PET-MAD (a learned potential) run on O-decorated Σ3(111) GB in Cu (interstitial position 2) finished: energy of segregation per defect = -0.0483 eV, grain boundary energy = -0.114 J m⁻², excess volume per unit grain boundary area = 1.02 Å
PET-MAD (a learned potential, unrelaxed) run on Se impurity occupying Si site 12 in the amorphous Ti0.50Si0.50 contact film on Si (sample 24, neighbouring atoms: 5 Ti and 3 Si) finished: E_seg relative to the bulk = -0.649 eV
r²SCAN run on Σ3(111) grain boundary in W, second form, with S for its roomy atom finished: energy of segregation per defect = -2.53 eV, grain boundary energy = 1.89 J m⁻², excess volume per unit grain boundary area = 0.897 Å, area-specific resistance = 1.585 fΩ m²
a tunnelling model on r2SCAN (VASP, relaxed) run on Al for Si in plane 3 (site 1, with 4 Si as neighbours) at a contact of amorphous Ti0.33Si0.67 on Si, sample 2 finished: decimal logarithm of the specific contact resistivity in ohm cm² = -9.34
HSE06+SOC run on S_Si impurity at film site 15 in wide sample 8 of the Si/a-Ti0.50Si0.50 interface (local coordination 6 Ti + 2 Si) finished: E_seg relative to the bulk = -1.88 eV, electron barrier height shift = 0.0192 eV
r2SCAN (VASP, relaxed) run on sample 11 of the a-Ti0.50(Si,Ge)0.50/Si0.5Ge0.5 contact stack with As in place of Ge in the film (site 5, coordination shell of 2 Ti, 2 Ge and 2 Si) finished: E_seg relative to the bulk = -0.877 eV, electron barrier height shift = -0.0251 eV, ΔV on dopant incorporation = 1.52 Å3
CCSD(T) (PySCF, basis: jun-cc-pV(T+d)Z) run on H2(H3C)Si–OSiF3 finished: Si-O bond energy = 5.978 eV, reaction energy with an F atom = -0.488 eV
PET-MAD (a learned potential) run on a (20-21) grain boundary in Ru with its tight atom taken out finished: energy of segregation per defect = 0.258 eV, grain boundary energy = 2.50 J m⁻², excess volume per unit grain boundary area = 0.455 Å